With PBE, we obtain for rhombohedral Ba3Cs2I8 in R-3m, No. 166 a formation energy per atom of -1.70 eV atom⁻¹. With G0W0 with spin-orbit coupling, we obtain for Tl3AsS3 in R3m a computed E_gap of 1.75 eV.